DFT results

compound  case  theory  remark  log10 of the net rate per site in s⁻¹ at 150 °C, ignoring competing reactions  log10 of the net rate per site in s⁻¹ at 250 °C, ignoring competing reactions  log10 of the net rate per site in s⁻¹ at 350 °C, ignoring competing reactions
amorphous SiO₂ with a methylated surface, used as a model of SiOCH, having 2.8 Si-CH₃ and 1.4 OH per square nanometer  reaction [C2H3O2]* + Ru(PhEt)(Et-chd) → [C2H3O2]Ru(PhEt)* + Et-chd (Ru(PhEt)(Et-chd) = (1-ethyl-1,4-cyclohexadiene)(ethylbenzene)ruthenium) at a full inhibitor layer of acetic acid (bound by AcOH + OH* → C2H3O2* + H2O; 0.7 per nm²), 1.45 nm² periodic slab, gas held at 10 Pa  transition-state theory on r²SCAN+rVV10  not checked against measurements; crowded by its periodic images; no saddle was found; one patch of a glass that a learned potential made; the products lie above the transition state; the slab may have a lower form; with estimated vibrations  -31.0  -25.0  -21.0